Computed values

## BaIrPtS2O4 in C2
PBEsol results
remark: doubtful
ΔEf: -0.95 eV/atom

## B4PN3 in Imm2
r²SCAN+rVV10 results
calculated band-gap energy: 1.72 eV

## Nb2Cr3Si in R-3m, neutral Cr-on-Si antisite, 24-atom cell, from the pure elements
PBEsol results
defect formation energy: 2.00 eV

## BaAl2Sn2 in P4/nmm, Sn_{Al}^0 center (4-fold site), relative to the pure elements, supercell of 30 atoms
r2SCAN results
defect formation energy: 0.07 eV

## NbVSn2S6Se2 in Cm
HSE06 results
remark: doubtful: it includes the strain energy of another functional's geometry
E_mix (ref. VSnS3Se and NbSnS3Se, both Ima2): -56.96 meV/atom

## (11-20)-oriented SrCoNi2 surface in R-3m, thickness t = 8.0 Å
PBEsol results
surface energy per unit area: 1.52 J/m2

## MgCrFe2B4 in Pmmm, N substituting for B (3-fold site), 1 in 16
r²SCAN+rVV10 results
remark: doubtful: the run may have ended in a false, metastable or unconverged electronic or spin state
near-Fermi-level density of states (DOS, window half-width ≈ 0.4 eV): 0.419 states/eV per atom
spin polarization near the Fermi level: -5.96 %
total spin moment ms of the cell: 20.7 μB

## beta-CuCNS in P63mc, W_{Cu} center, on 1 of 8 sublattice sites
M06-2X results
calculated E_LUMO − E_HOMO: 3.404 eV
total spin moment ms of the cell: 1 μB
highest spin moment of any atom: 0.361 μB

## PdNi5PtGe4 in P3m1
BEEF-vdW results
near-Fermi-level density of states (DOS, window half-width ≈ 0.4 eV): 0.540 states/eV per atom

## (100)-oriented KAg2VO4 surface in I-42m, thickness t = 5.8 Å
r2SCAN results
surface energy per unit area: 0.41 J/m2

## Sb2SnSe5 in P1
r²SCANh results
calculated largest spacing between adjacent energy levels near the Fermi level: 2.147 eV
calculated E_LUMO − E_HOMO: 2.147 eV

## barium peroxide in Cmce, F_{O} center (site 1 of 2), on 1 of 16 sublattice sites
PBEsol+D3 results
calculated largest spacing between adjacent energy levels near the Fermi level: 2.934 eV
calculated E_LUMO − E_HOMO: 0.000 eV

## (11-20)-oriented Al2BPAs2 surface in P3m1, thickness t = 9.4 Å
LDA results
VBM depth below vacuum: 5.14 eV

## Al2TeSSe in Cc
DD-RSH-CAM results
calculated band-gap energy: 3.77 eV

## YAlN2 in P-4m2, Sn substituting for Al, 1 in 8
r2SCAN results
unit-cell edge length a: 3.434 Å
unit-cell parameter c: 4.875 Å
mean dopant-site bond length (CN = 4): 2.177 Å
change in average atomic volume: 2.638 %

## Ba2Au in P-3m1, Ag_{Au} center, on 1 of 9 sublattice sites
MACE-MPA-0 (machine-learned potential) results
substitution energy: 1.11 eV

## Ba2Sr6Ca in C2/m, (100) surface, 12.5 Å film
HSE06 results
work function Φ: 2.45 eV

## YbCuSb2, thin film exposing the (100) face, approx. thickness 13 Å, Lu instead of the outermost Yb
PBEsol results
mean nearest-neighbour distance: 2.762 Å
separation of the outermost nuclei along the surface normal: 11.34 Å
distance from a substituted site to the nearest host atom in the film: 2.910 Å

## LaYNb2O8 in I-4
PBEsol results
ΔEf: -3.24 eV/atom

## V4Ni2P3, thin film exposing the (010) face, ~10 Å slab cut parallel to {10-10} of the hexagonal parent structure, with Ta occupying the outermost V sites
r2SCAN results
work function Φ: 3.99 eV

## PtAu4Ag in Cmmm
r2SCAN results
unit-cell edge length a: 4.168 Å
unit-cell parameter b: 11.95 Å
unit-cell parameter c: 4.108 Å

## CdZn7S7Se in Pm, S_{i}^0 center, relative to the pure elements, supercell of 32 atoms
HSE06 results
remark: doubtful: it includes the strain energy of another functional's geometry
defect formation energy: 2.23 eV

## hafnium diantimonide in P4/nmm, Va_{Hf}^0 center, 24-atom host supercell
HISS results
near-Fermi-level density of states (DOS, window half-width ≈ 0.4 eV): 0.363 states/eV per atom

## Nb3Mo13 in Pm-3m, Re_{Mo} center (site 3 of 4), on 1 of 26 sublattice sites
vdW-DF2 results
remark: doubtful: it includes the strain energy of another functional's geometry
substitution energy: -0.06 eV

## In6Ga12As3Bi2Sb13 in P3, far pair
sX-LDA results
calculated E_LUMO − E_HOMO: 0.000 eV

## (100)-oriented RhCo5Ni2 surface in Pmmn, thickness t = 10.1 Å
HSE06 results
calculated band-gap energy: 0.00 eV

## In7As2Sb5 in P1, Cd_{In} center (site 1 of 7), on 1 of 14 sublattice sites
SCAN+rVV10 results
remark: doubtful: it includes the strain energy of another functional's geometry
substitution energy: 0.58 eV

## cubic BaZrO3 in Pm-3m, Rh substituting for Zr, 1 in 7
PET-OMat-S (machine-learned potential) results
substitution energy: 8.38 eV

## V5Mo2 in C2/m
HSE06 results
calculated band-gap energy: 0.00 eV

## 1T-hafnium ditelluride
LDA results
remark: doubtful
near-Fermi-level density of states (DOS, window half-width ≈ 0.4 eV): 0.270 states/eV per atom

## Mg2Pd2Ga3, (001) film, about 12 Å thick (on the ordered crystal's own axes), with In for the outermost Ga
r2SCAN results
work function Φ: 4.00 eV

## (110)-oriented Ti3MoRu2 surface in P4/mmm, thickness t = 8.7 Å
BLYP results
near-Fermi-level density of states (DOS, window half-width ≈ 0.2 eV): 0.930 states/eV per atom